Task: estimate the SevenNet-l3i5 (machine-learned potential) result for KRbSe2O8F2 [P1, #1].
Answer: bulk modulus 11 GPa

Q: What does DFT-HSE06 give for copper on the germanium site in GeAs2Te4 [R-3m, #166] (1 in 4)?
A: The calculated width of the largest electronic gap close to EF is 0.534 eV and the calculated highest occupied to lowest unoccupied eigenvalue gap is 0.000 eV.

Task: estimate the DFT-PBEsol result for a (100)-oriented YPdAs surface [Pnma, #62] (13.9 Å film).
Answer: E_surf 1.55 J/m²

Task: estimate the GW (G0W0 from r²SCAN) result for germanium disulfide [P4_2/nmc, #137].
Answer: calculated width of the largest electronic gap close to EF 2.697 eV and calculated highest occupied to lowest unoccupied eigenvalue gap 2.697 eV
Experimentally, GeS2 (phase not stated) has a band gap of 3.4 eV.